Simulation summary

Compound & Symmetry & Functional & Density of electronic states at ε_F [per eV per atom] \\
\hline
CrRh & C2/m & r2SCAN & 0.75 \\